Computed values

[r²SCAN] tetragonal Pr5Bi4Te in No. 87 (remark: 4f moments left out): total magnetic moment per atom = 0.0 μ_B/atom
[r²SCAN] orthorhombic PrRhGe in No. 62 (remark: 4f moments left out): total magnetic moment per atom = 0.0 μ_B/atom
[B3LYP] Zn8In7BP8S8 in R3m: total magnetic moment per atom = 0.0 μ_B/atom
[HSE] monoclinic In12TaSb3O28 in No. 12: total magnetic moment per atom = 0.0 μ_B/atom
[r²SCAN] cubic YThIr2 in No. 225: total magnetic moment per atom = 0.0 μ_B/atom
[r²SCAN] CaBiO3 in P21/c: total magnetic moment per atom = 0.0 μ_B/atom
[r²SCAN+rVV10] orthorhombic SrTa2O6 (strontium metatantalate) in No. 62: total magnetic moment per atom = 0.0 μ_B/atom
[r²SCAN] orthorhombic In2Ti2O7 in No. 62: total magnetic moment per atom = 0.0 μ_B/atom
[r²SCAN+rVV10] W2CuAl5 in P-4m2: total magnetic moment per atom = 0.0 μ_B/atom
[r²SCAN] monoclinic BaErAgS3 in No. 12 (remark: 4f moments left out): total magnetic moment per atom = 0.0 μ_B/atom
[r²SCAN] VAl8 in I4/mmm: total magnetic moment per atom = 0.0 μ_B/atom
[r²SCAN] hexagonal Ti4ZnC3 in No. 194: total magnetic moment per atom = 0.0 μ_B/atom
[r²SCAN+rVV10] triclinic GaAl7Si16O40(O2)4 in No. 1: total magnetic moment per atom = 0.0 μ_B/atom
[r²SCAN+U] monoclinic Ca2TaMoO6 in No. 14: total magnetic moment per atom = 0.0 μ_B/atom
[r²SCAN] Fe2TiGa in Fm-3m: total magnetic moment per atom = 0.9 μ_B/atom
[r²SCAN] orthorhombic Ho5In2Te2 in No. 64 (remark: 4f moments left out): total magnetic moment per atom = 0.3 μ_B/atom